Computed values

Ba5Al9 (space group R-3m) was studied in r²SCAN, where its nearest neighbours (Al–Al) equals 2.70 Å and its nearest neighbours (Ba–Al) equals 3.47 Å. Rb2Ni(CO3)2 (space group R-3m, No. 166) was studied in r2SCAN+U, where its nearest neighbours (C–O) equals 1.29 Å, its nearest neighbours (Ni–O) equals 2.10 Å and its nearest neighbours (Rb–O) equals 2.82 Å. Within r²SCAN, Y3Cu4Sn2Si2 (space group Immm, No. 71) is found to have a nearest neighbours (Cu–Si) of 2.35 Å, a nearest neighbours (Cu–Sn) of 2.66 Å, a nearest neighbours (Y–Cu) of 3.02 Å and a nearest neighbours (Y–Si) of 3.02 Å. Within r²SCAN, NiGa3 (space group Cmcm, No. 63) is found to have a nearest neighbours (Ni–Ga) of 2.43 Å. C15H15FN4O4 (space group P-1) was studied in r2SCAN+rVV10, where its nearest neighbours (H–O) equals 1.02 Å, its nearest neighbours (C–H) equals 1.08 Å, its nearest neighbours (C–O) equals 1.22 Å, its nearest neighbours (C–N) equals 1.34 Å, its nearest neighbours (C–F) equals 1.36 Å and its nearest neighbours (C–C) equals 1.38 Å. Y6Rh5Cu (space group Cmmm, No. 65) was studied in r²SCAN, where its nearest neighbours (Y–Rh) equals 2.94 Å and its nearest neighbours (Y–Cu) equals 2.97 Å. Within r²SCAN, Ba3LaO4 (space group I4/mmm, No. 139) is found to have a nearest neighbours (La–O) of 2.42 Å and a nearest neighbours (Ba–O) of 2.71 Å. NaTlCd2O4 (space group I4/mmm, No. 139) was studied in r²SCAN, where its nearest neighbours (Tl–O) equals 2.21 Å, its nearest neighbours (Cd–O) equals 2.33 Å and its nearest neighbours (Na–O) equals 2.37 Å. MoTe2O7 (space group P2_1/c, No. 14) was studied in r²SCAN, where its nearest neighbours (Mo–O) equals 1.71 Å and its nearest neighbours (Te–O) equals 1.87 Å. Ag3Sb4F24 (space group I-43d, No. 220) was studied in r²SCAN, where its nearest neighbours (Sb–F) equals 1.88 Å and its nearest neighbours (Ag–F) equals 2.30 Å. Ca2AuGa7 (space group P4mm, No. 99) was studied in r²SCAN, where its nearest neighbours (Ga–Ga) equals 2.47 Å, its nearest neighbours (Au–Ga) equals 2.51 Å, its nearest neighbours (Ca–Ga) equals 3.20 Å and its nearest neighbours (Ca–Au) equals 3.21 Å. Within r2SCAN+rVV10, La2In3Bi3 (space group Pmmm) is found to have a nearest neighbours (In–In) of 3.31 Å, a nearest neighbours (In–Bi) of 3.34 Å and a nearest neighbours (La–Bi) of 3.39 Å.